Computed values

We ran TASK on r2SCAN geometries on Al-doped InGaZnO₄ (R3m, 25% of In sites substituted, 3.1×10²¹ cm⁻³) (layered Ga/Zn ordering, periodically repeated neutral impurities, r2SCAN lattice of the pure host crystal, spin-orbit coupling not included) (remark: not checked against measurements) and found that its band velocity relative to the undoped band's (corrected for the array's band folding, conduction band, at the level that one electron per dopant would reach) is 0.95, its spectral weight kept by the unfolded band (conduction band, at the level that one electron per dopant would reach) is 95 %, its share of the band on Al (conduction band, at the level that one electron per dopant would reach) is 1.0 % and its share of the band on the replaced atom before doping (conduction band, at the level that one electron per dopant would reach) is 5.8 %.
When octafluorocyclobutane adsorbed on amorphous Al2O3 with 7.2 OH per nm² (molecular adsorption, coverage 0.90 nm⁻²) is calculated with rev-vdW-DF2//r2SCAN+rVV10 (remark: not checked against measurements; one small patch, and a learned potential made the glass; the surface is metastable, as it has a lower form; a bond of the surface opens), the adsorption energy (negative if bound) is -0.54 eV.
When an O atom (bonded to 1 In and 2 Ga; 3.86 Å from the defect) at an O vacancy (charge +2; the missing O was bonded to 1 In, 1 Ga and 1 Zn; nearest metals Zn at 2.3 Å, Zn at 2.8 Å, Ga at 3.0 Å, Ga at 3.0 Å and In at 3.2 Å) in a-InGaZnO₄ cooled at a rate of 3 × 10¹² K/s is calculated with HSE06 on r2SCAN geometries (remark: such values missed their lab check; a learned potential made the glass), the quadrupole coupling C_Q of ¹⁷O is 4.16 MHz.
We ran transition-state theory on r2SCAN+rVV10 on a single Co adatom on 4H-SiC(0001), with one H on each top Si atom (remark: this method missed its lab check on barriers; the prefactor is assumed, and may be tenfold off) and found that its rate per path of hopping in the easiest direction (25 °C) is 2.3 s⁻¹, its rate per path of hopping in the easiest direction (100 °C) is 890 s⁻¹, its rate per path of hopping in the easiest direction (250 °C) is 890000 s⁻¹ and its rate per path of hopping in the easiest direction (400 °C) is 4.3e+07 s⁻¹.
When the acid–base equilibrium [Ru(C₅H₇O₂)(H₂O)₄]²⁺ ⇌ H⁺ + [Ru(C₅H₇O₂)(OH)(H₂O)₃]⁺ in aqueous medium (ligand, in any protonation state: acetylacetonate) is calculated with r2SCAN-D4/SMD//B3LYP-D4 with 12 explicit outer waters (remark: the same calculation in ωB97M-V/SMD missed its lab check; the method's mean absolute error on like measurements is 2.6 log units), the pKa at 25 °C is -0.6.
We ran DFT-r2SCAN on hafnium on the gallium site (Hf_Ga) in beta-Ga₂O₃ (Ga site (6 × O, 1.94–2.07 Å), q = +1) (remark: such values missed their lab check) and found that its initial-state O 1s binding-energy shift from the perfect crystal (mean over 3 atoms 2.0 Å from the defect's centre) is 0.65 eV, its initial-state O 1s binding-energy shift from the perfect crystal (one atom 2.1 Å from the defect's centre, the lower in value of 2 sorts there) is 0.38 eV, its initial-state O 1s binding-energy shift from the perfect crystal (mean over 2 atoms 2.1 Å from the defect's centre, the higher in value of 2 sorts there) is 0.44 eV and its initial-state O 1s binding-energy shift from the perfect crystal (one atom 3.3 Å from the defect's centre) is 0.50 eV.
When the reaction Cl* + H* → HCl(g) (recombinative desorption) at the two atoms of one dimer (Si-Cl and Si-H) on Si₀.₂₅Ge₀.₇₅(001)-(2×1) with H background coverage around the reaction site, fully strained to Si (−3.0%) (periodic surface cell, 2.36 nm²) is calculated with HSE06-D3(BJ)//r2SCAN+rVV10 with a ωB97M-V cluster correction (remark: not checked against measurements; one random arrangement of the alloy), the reaction energy (to the separated products) is 3.09 eV.
We ran PBEsol ΔSCF on r2SCAN+rVV10 geometries on an O atom (in Cl3HOTa; bonded to H and Ta; accepting an H bond from O) of the adsorbed product of the step O-TaCl4* + H2O → O-TaCl3(OH)* + HCl (earlier: TaCl5 binds at O-H and loses Cl as HCl) on silanol-terminated SiO₂ (α-cristobalite, (101) face) with 4.9 single ≡Si–OH sites per nm² (coverage 0.61 × 10¹⁴ cm⁻²) (remark: its lab check passed, but had no case like this; the product may have lower forms) and found that its core-level O 1s binding energy (from the vacuum level of the adsorbate-free surface, calibrated to one measured line) is 538.24 eV and its core-level O 1s binding-energy shift (relative to the substrate's own line) is 0.30 eV.
We ran vdW-DF2 on trimethyl(pyrrolidino)silane adsorbed on Co(0001), with a full layer of H in fcc hollows (molecular adsorption, coverage 1.19 nm⁻²) (remark: not checked against measurements) and found that its adsorption energy (negative if bound) is -0.65 eV.
When an adsorbed layer of atomic nitrogen on NiSi(010) (Ni/Si-terminated, cell axes b < a < c) (cell cross-section 1.16 nm^2) is calculated with r2SCAN+rVV10//rev-vdW-DF2 (remark: not checked against measurements; the surface itself rearranges; the program warned about an electronic state), the mean formation energy per adsorbate (15.6 per nm², against N2(g)) is -0.48 eV.
We ran r2SCAN+rVV10 on one H2 molecule in non-crystalline SiCN hydrogenated to 39 at.% H (cell formula Si₃₆N₂₂C₂₈H₅₄) (most stable site in a single supercell, center 2.4 Å from the nearest unperturbed host atom, shortest guest–host distance d(H–H) = 2.39 Å, static) (remark: the glass is a bond-switching model) and found that its Bader charge of the molecule is -0.01 e, its bond length in the molecule is 0.749 Å, its largest displacement of an atom of the glass is 0.06 Å and its strain energy of the glass is 0.00 eV.
We ran r2SCAN+rVV10 on polar orthorhombic (Pca21) Hf0.5Zr0.5O2 with N on 1.56% of the anion sites and F on 1.56% of the anion sites (stress-free, Hf₁₆Zr₁₆O₆₂NF SQS supercell, one configuration) (remark: not checked against measurements) and found that its mean optical permittivity is 4.91.
We ran HSE06+D3(BJ)//r2SCAN+rVV10 on a single Au adatom on Si(100)-(2×1):Cl (1 Cl per Si dimer atom) (remark: the same calculation in r2SCAN+rVV10 missed its lab check on metal adatoms; it lies within the top layers, so is no ordinary adatom) and found that its adsorption energy from the free atom (negative if bound) is -1.742 eV.
We ran rev-vdW-DF2//r2SCAN+rVV10 on the reaction [C5H7O2]* + HfI4 → I* + [C5H7O2]HfI3 at a full inhibitor layer of acetylacetone (enol) (bound by Hacac + NH2* → C5H7O2* + NH3; 3.4 per nm²) on a-Si₃N₄ slab terminated by NH₂ (4.3 nm⁻²) and NH (4.3 nm⁻²) (simulation cell cross-section 1.16 nm²) (remark: not checked against measurements; its edge-sharing tetrahedra may be unusually reactive; one patch of a glass that a learned potential made; the slab has a lower form) and found that its reaction energy (from the separated reactants to the adsorbed products) is -0.55 eV and its reaction energy (from the separated reactants to the separated products) is -0.44 eV.
When the initial uptake of MoCl5 after the inhibitor trimethoxy(phenyl)silane (100 Pa; a layer with a one-molecule gap in each cell wherever it stays) on clean W(110) vs. a-Si₃N₄, σ(NH₂) = 4.3 nm⁻², σ(NH) = 4.3 nm⁻² (under 10 Pa of precursor) is calculated with transition-state theory on r2SCAN+rVV10 (no better than guessing on published processes) (remark: this method missed its lab check on sticking probabilities; first steps on ideal surfaces, not a film's selectivity; one patch of a glass that a learned potential made; the slab has a lower form; this approach missed its lab check on selectivity; uptake on Si3N4 may be too high; uptake on W(110) may be too high), the log10 of the uptake rate on W(110) over that on Si3N4 (250 °C) is 0.0, the log10 of the uptake rate on W(110) over that on Si3N4 (400 °C) is 0.1 and the log10 of the uptake rate on W(110) over that on Si3N4 (550 °C) is 0.5.
When antipolar o-ZrO₂ (Pbca) with 3.12% Ca cation substitution compensated by 1.56% vacancies on the O sublattice (epitaxially strained to the (111) plane of the polar phase at -3% biaxial strain, in its own lowest-energy orientation, single Zr₃₁CaO₆₃ SQS) is calculated with r2SCAN+rVV10 (remark: not checked against measurements), the energy relative to the polar Pca21 film is -22.8 meV per formula unit.